Simulation summary

Crystal	Space group	System	Method	Computed VBM–CBM gap [eV]
yttrium scandium indium nitride (YSc2InN4)	C2/m, #12	-	PBE0	2.7
intermetallic V3PdCu	I4mm, #107	(110) surface, 8.5 Å film	HSE06 hybrid DFT	0.0